Computed values

r2SCAN+rVV10 shifted to the HSE06 gap run on AgCdScCl6 (P-31c) finished: n⊥c (λ = 589 nm) = 1.94, c-axis refractive index at 589 nm = 1.93
r2SCAN+rVV10 shifted to the HSE06 gap run on Cu2TiSe3 (P21/m) finished: n (λ = 589 nm, E at 34° to c) = 3.23, refractive index along the b axis at 589 nm = 3.48, refractive index at 589 nm in a direction 45° from the a axis = 4.73